| Formula | Symmetry | System | Functional | Result |
|---|---|---|---|---|
| NiSi | Pnma, orthorhombic | complex of substitutional Pt_Ni with off-centre C_Ni, MnP prototype, 96 atoms in the defect-free supercell | r2SCAN | Pt-C distance (in the most stable configuration found) 3.28 Å |
| gas-phase insertion Pt(CH3)3Cp + SiCl2 → Pt(SiCl2CH3)(CH3)2Cp | - | - | ωB97X-D3(BJ) | Pt-C distance (broken bond, in the product) 3.59 Å; Pt-C Mayer bond order (broken bond, in the product) 0.00; Pt-Si distance (new bond in the product) 2.25 Å; Pt-Si Mayer bond order (new bond in the product) 0.94; Si-C distance (new bond in the product) 1.85 Å; Si-C Mayer bond order (new bond in the product) 1.18 |